Simulation summary

With harmonic transition-state theory on r²SCAN+rVV10//rev-vdW-DF2, we obtain for the process MoO2(NH2)Cl(a) → MoO2(HCl)(NH)(a) on a β-Mo2N(001) slab terminated by Mo/N (remark: the same calculation in rev-vdW-DF2 missed its lab check on barriers; the program warned about an electronic state; probably too high; no saddle, and the path may rise further) a log10 of the forward rate constant in s⁻¹ (200 °C) of -14.2, a log10 of the forward rate constant in s⁻¹ (300 °C) of -9.0, a log10 of the forward rate constant in s⁻¹ (400 °C) of -5.4 and a log10 of the backward rate constant in s⁻¹ (300 °C) of 13.1.
With r²SCAN+rVV10, we obtain for the band of the rock of SiH2 bonded to Cl and Si (mixed with the motion of the slab's own bonds; one mode per cell) at the reacting site before the step SiH2Cl* → SiH* + HCl(g) (at two bonded surface atoms (Si-SiH2Cl and Si-H)) on otherwise H-covered Si(110) (1.3 nm² cell) a share of the named motion in the band of 67 %.
Calculations on the reaction C2H3O2* + NH3 → AcOH + NH2* at a full inhibitor layer of acetic acid (bound by AcOH → C2H3O2* + ½ H2; 6.7 per nm²) on bare (111) face of copper (at a gas pressure of 10 Pa, in a 1.48 nm² simulation cell) with transition-state theory on optB88-vdW//r²SCAN+rVV10 (remark: r2SCAN+rVV10 missed its lab check on layers' densities and losses; other bonds change too) yield a log10 of the reaction probability per collision (250 °C) of -8.7.
Calculations on gaseous B(NH3) (name: ammineboron) with PBE0-D3(BJ)//ωB97X-D3(BJ) (remark: not checked against measurements) yield an anion vertical detachment energy (the anion is in loosely held pieces) of 1.83 eV.
Calculations on an excess Ir atom in non-crystalline MoN (largest interstitial voids as initial sites, relaxed, arithmetic mean over sites) with r²SCAN (remark: this method missed its lab check; a learned potential made the glass; single hops understate the barrier to diffusion) yield a barrier of the easiest single hop of 1.36 eV and a solution energy at the easiest hop's saddle (against bulk Ir) of 2.54 eV.
With HSE06 ΔSCF on r²SCAN+rVV10 geometries, we obtain for a C atom (in C9H24HfN3; bonded to 3 H and N; C-N 1.46 Å; one of 2 alike) of the adsorbed product of the step O-H* + Hf(NEtMe)4 → O-Hf(NEtMe)3* + HNEtMe on hydroxylated bixbyite In2O3(111), with 3.4 bridging OH per nm² (coverage 0.56 per nm²) (remark: not checked against measurements; the product may have lower forms) a core-level C 1s binding-energy shift (relative to C bonded to 3 H and N in gaseous Hf(NEtMe)4) of -1.03 eV.
With r²SCAN+rVV10, we obtain for (Al, H) co-doped rutile TiO2 (1 Ti-site Al and 1 interstitial H in 8 f.u.) (most stable candidate in the search, (110) layer of P1 symmetry locked in plane to the RuO2 lattice) (remark: not checked against measurements) a mean bond length of Al of 1.928 Å, a shortest bond of Al of 1.881 Å, an effective coordination number of Al of 5.9, a largest displacement of Al from its ideal site of 0.02 Å, a mean bond length of Ti of 1.943 Å and a shortest bond of Ti of 1.815 Å.
Calculations on As in place of one Co atom in the top plane of the ferromagnetic Co(0001) surface with RPBE on rescaled rev-vdW-DF2 geometries (remark: the same calculation in rev-vdW-DF2 missed its lab check on pure metals) yield a substitution energy (As taken from gaseous AsH3 minus 3/2 H2, Co returned to ferromagnetic solid Co) of -1.67 eV and a segregation energy (from the like site 4.0 Å deep, negative if this site is favored) of -1.39 eV.
Calculations on a two-dimensional NbOCl2 monolayer with the NbOI2-type lattice (εxx = εyy = +1%, non-polar configuration with a and b of the polar phase) with r²SCAN+rVV10 (remark: not checked against measurements) yield an energy relative to the polar form of 86.27 meV per 8-atom cell.
With HISS, we obtain for nitrogen substituting for oxygen in amorphous indium gallium zinc oxide (In:Ga:Zn = 2:3:1) (O site with d(O–Ga) = 1.87 Å and d(O–In) = 2.12, 2.14 Å in the defect-free cell, εF at CBM, μ = ½E(N2) and ½E(O2)) (remark: a learned potential made the glass; not checked against measurements, and a related check on crystals missed; one site in one model) a formation energy (charge +1) of 5.95 eV and a formation energy (charge -1) of 3.69 eV.
With binary-encounter-Bethe (BEB) theory on Hartree-Fock orbitals with an ωB97M-V threshold, we obtain for gaseous SnH2(OMe)2 (name: dihydridodimethoxotin) (remark: not checked against measurements) a total electron-impact ionization cross section at 10 eV of 0.00646 Å², a total electron-impact ionization cross section at 12 eV of 0.406 Å², a total electron-impact ionization cross section at 15 eV of 1.54 Å², a total electron-impact ionization cross section at 20 eV of 4.20 Å², a total electron-impact ionization cross section at 30 eV of 8.46 Å² and a total electron-impact ionization cross section at 50 eV of 12.1 Å².
With scalar-relativistic CCSD(T), we obtain for an isolated pair of neutral Y and Pb atoms (lowest electronic state found, head-on collision, by centre-of-mass energy) (remark: not checked against measurements; lacks spin-orbit coupling, which matters here) a distance of closest approach (at 1 eV) of 2.238 Å, a distance of closest approach (at 3 eV) of 2.095 Å, a distance of closest approach (at 10 eV) of 1.855 Å, a distance of closest approach (at 30 eV) of 1.584 Å and a distance of closest approach (at 100 eV) of 1.264 Å.
Calculations on thermal ALD of Ni2Si on Ni-terminated δ-Ni2Si(100) (axes b < a < c) from Ni(EtCp)2, then SiHCl3, then H2 (doses: 10 Pa for 2 s then 100 Pa for 10 s then 100 Pa for 10 s, with 5 s purges) with a mean-field microkinetic model on rev-vdW-DF2 (worse than guessing on published processes) (remark: this model missed its lab check; growth from the precursor alone may be false; the model has no sink for the precursor's carbon, so any that stays limits growth; by-products leave only because the model's crowding weakens their binding; self-limited growth) yield a net Ni growth per cycle (100 °C) of 0.17 atoms/nm² and a net Si growth per cycle (100 °C) of 0.088 atoms/nm².
With CCSD(T) with measured sublimation enthalpies and rev-vdW-DF2's formation energy of the solid, we obtain for the reaction Ta(CH3O)5(g) + 3 Al(CH3)3(g) → Al3Ta(s) + 3/2 CH3OH(g) + 7/2 CO(g) + 9 CH4(g) a reaction enthalpy at 298 K of 0.82 eV.
With transition-state theory on ωB97M(2)//PBE0-D3(BJ), we obtain for the gas-phase reaction AsH2(iBu) → AsH3 + Me2C=CH2 (remark: not checked against measurements) a log10 of the high-pressure rate constant in s⁻¹ (200 °C) of -16.6, a log10 of the high-pressure rate constant in s⁻¹ (300 °C) of -11.3 and a log10 of the high-pressure rate constant in s⁻¹ (400 °C) of -7.6.
Calculations on the gas-phase electron-impact dissociative ionization e + SnBr3I → SnBr2I⁺ + Br + 2e with CCSD(T)//ωB97X-D3(BJ) (remark: not checked against measurements) yield a thermochemical threshold energy at 0 K of 10.94 eV.
Calculations on an O atom (bonded to 2 In, 1 Ga and 1 Zn at 1.90 to 2.41 Å) in amorphous 3:1:2 indium-gallium-zinc oxide (quenched, defect-free, sample ID 1) with r²SCAN with semicore states (remark: such values missed their lab check; a learned potential made the glass) yield a quadrupole coupling C_Q of ¹⁷O of 3.53 MHz.
Calculations on an isolated Mn⁰–Pb⁰ atom pair (ΔE = E_pair − ΣE_atom, lowest electronic state identified) with scalar-relativistic Hartree-Fock (remark: not checked against measurements) yield an interaction energy (0.8 Å apart) of 479.0 eV and an interaction energy (0.9 Å apart) of 303.2 eV.
With PBE0-D3(BJ)//ωB97X-D3(BJ), we obtain for the gas-phase dissociation ZrCl3(NC4H8) → ZrCl3 + NC4H8 (ligand: pyrrolidino) (remark: not checked against measurements) a bond dissociation energy at 0 K of 3.73 eV.
With transition-state theory on rev-vdW-DF2//r²SCAN+rVV10 (no better than guessing on published processes), we obtain for the initial uptake of tricarbonyl(trimethylenemethane)ruthenium after the inhibitor trimethoxy(propyl)silane (100 Pa; a layer with a one-molecule gap in each cell wherever it stays) on WO3 (amorphous, OH: 4.1 nm⁻², W native oxide model) vs SiO2 (amorphous, OH: 4.1 nm⁻²) (precursor pressure of 10 Pa) (remark: this method missed its lab check on sticking probabilities; first steps on ideal surfaces, not a film's selectivity; one patch of a glass that a learned potential made; the limits are for a further step that takes 1 s or no time; the reference surface relaxed to a lower form; the slab has a lower form; this approach missed its lab check on selectivity; uptake on oxidised W is rough) a lower limit of log10 of the uptake rate on oxidised W over that on SiO2 (150 °C) of -6.6, a lower limit of log10 of the uptake rate on oxidised W over that on SiO2 (250 °C) of -7.9, a lower limit of log10 of the uptake rate on oxidised W over that on SiO2 (350 °C) of -8.0, a upper limit of log10 of the uptake rate on oxidised W over that on SiO2 (150 °C) of 0.9, a upper limit of log10 of the uptake rate on oxidised W over that on SiO2 (250 °C) of 3.0 and a upper limit of log10 of the uptake rate on oxidised W over that on SiO2 (350 °C) of 4.7.
With DD-PBE0 on HSE06 geometries, we obtain for the nitrogen–boron complex (N_i–B_Ga) in wurtzite gallium(III) nitride (charge +1, spin 1, about Cs symmetry, nucleus: B with 4 N at 1.60 to 1.65 Å, part of the defect, 1.61 Å from the atom with the most spin) an isotropic ¹¹B hyperfine coupling a of 16.7 MHz, an axial ¹¹B hyperfine coupling b (A∥ = a + 2b) of 5.04 MHz, a quadrupole coupling eQVzz/h of ¹¹B of 1.02 MHz and a net spin on the atom (in its Voronoi cell) of 0.057 electrons.
Calculations on the reaction HfCl4 → HfCl3* + Cl* at a full inhibitor layer of butylphosphonic acid (bound by BuPO3H2 + OH* → PC4H10O3* + H2O; 3.3 per nm²) on amorphous HfO2 with 6.7 OH per nm² (1.19 nm² cell, gas at 10 Pa) with transition-state theory on r²SCAN+rVV10 (remark: not checked against measurements; a lower path may exist; from a constrained structure, not a true saddle; one patch of a glass that a learned potential made; the product can fall back, so it assumes a further step that takes 1 s; the top may be a constrained point on the way into the layer; with estimated vibrations) yield a log10 of the net rate per site in s⁻¹, ignoring competing reactions (150 °C) of -0.8, a log10 of the net rate per site in s⁻¹, ignoring competing reactions (250 °C) of -2.1 and a log10 of the net rate per site in s⁻¹, ignoring competing reactions (350 °C) of -3.9.
Calculations on an N atom (bonded to 2 C and Ta; one of 2 alike) of intact adsorbed Ta(NMe2)5 on bare Ru(0001) (coverage 0.99 per nm²) with r²SCAN+rVV10 (remark: at best metastable, as a reacted form is lower) yield a bond length N-C of 1.45 Å, a bond length N-Ta of 2.09 Å and a height above the adsorbate-free surface's top heavy atom of 4.5 Å.
Calculations on cleavage of hydrogen from surface-bound CH3OH, with CH3O and H both staying adsorbed, on Mo5Si3(110) terminated by silicon with harmonic transition-state theory on r²SCAN+rVV10//rev-vdW-DF2 (remark: the same calculation in rev-vdW-DF2 missed its lab check on barriers) yield a log10 of the forward rate constant in s⁻¹ (200 °C) of 9.1, a log10 of the forward rate constant in s⁻¹ (300 °C) of 9.7, a log10 of the forward rate constant in s⁻¹ (400 °C) of 10.2, a log10 of the backward rate constant in s⁻¹ (300 °C, per site at unit coverages) of -1.1 and a log10 of the reaction probability per collision from the gas (300 °C) of -0.8.
With r²SCAN+rVV10//rev-vdW-DF2, we obtain for HCHO(ads) → CH2(ads) + O(ads) on the Mo(111) surface (remark: the same calculation in rev-vdW-DF2 missed its lab check) an activation barrier from the adsorbed reactant of 0.67 eV and an energy of the transition state relative to the gas-phase reactant of -1.78 eV.
Calculations on the gas-phase dissociative electron attachment e⁻ + AlHMeCl → AlHCl + CH3⁻ with CCSD(T)//ωB97X-D3(BJ) (remark: not checked against measurements) yield a thermochemical threshold energy at 0 K of 3.48 eV.
With DD-RSH-CAM, we obtain for a titanium-on-aluminum substitution (TiAl) in corundum (aluminum oxide) (remark: this charge state isn't settled) a distance from the Ti atom to its nearest neighbour, O (charge +1) of 1.86 Å, a displacement of the Ti atom from the lattice site (charge +1) of 0.03 Å, a distance from the Ti atom to its nearest neighbour, O (charge 0) of 1.92 Å, a displacement of the Ti atom from the lattice site (charge 0) of 0.05 Å, a distance from the Ti atom to its nearest neighbour, O (charge -1) of 2.03 Å and a displacement of the Ti atom from the lattice site (charge -1) of 0.09 Å.
With rev-vdW-DF2, we obtain for C2H4(ads) on CoSi2(110) with Co/Si termination (remark: this method missed its lab check on binding energies) a harmonic free energy of adsorption at 10 Pa (200 °C) of -0.15 eV, a harmonic free energy of adsorption at 10 Pa (300 °C) of 0.11 eV and a harmonic free energy of adsorption at 10 Pa (400 °C) of 0.36 eV.
Calculations on Ta6Zn7 [R-3m] with r²SCAN yield a lattice constant a (hexagonal axes) of 5.016 Å and a lattice constant c (hexagonal axes) of 27.306 Å.
With RPBE//rev-vdW-DF2, we obtain for the reaction MoF* + H* → Mo* + HF* on Si-terminated Mo3Si(110) (remark: this method puts whole depositions too far uphill) a reaction energy (each species adsorbed separately) of 1.42 eV.
With r²SCAN+rVV10, we obtain for Al-doped rutile TiO2 with 2 Al replacing Ti and 1 O vacancy per 24 formula units (lowest arrangement found, stress-free, space group Amm2) (remark: not checked against measurements) an effective coordination number of Ti of 5.7, a largest displacement of Ti from its ideal site of 0.35 Å and a largest displacement of O from its ideal site of 0.13 Å.
Calculations on an O vacancy near the interface of amorphous ZrO2 on amorphous Al2O3 (1.1 Å into the amorphous Al2O3 from interface 2, at a site bonded to 2 Al + 1 Zr, Fermi level at the VBM of amorphous ZrO2, against O2 molecules) with r²SCAN (remark: one site in one model; not checked against measurements) yield a formation energy (charge +1) of 3.26 eV and a formation energy (charge 0) of 6.28 eV.